DFT results

amorphous InGaZnO4, Zn atom (bonded to 5 O; 3.58 Å from the defect) at interstitial H (charge -1; as a hydroxyl; nearest metals Zn at 2.5 Å, Zn at 2.5 Å, Ga at 2.7 Å, In at 2.9 Å and Ga at 3.0 Å) by r²SCAN (remark: not checked against measurements; a learned potential made the glass; it may ionize in a larger cell; metals trap two of the electrons, and in HSE06 such forms are almost never as stable as charge +1; without the cell's charged background, about 0.2 eV higher per unit of positive charge; with the core hole its sign may differ) -> initial-state chemical shift of the Zn 1s binding energy from its mean in the defect-free film -0.10 eV, ΔEB(Zn 1s, initial state) with respect to the same site in the defect-free cell 0.17 eV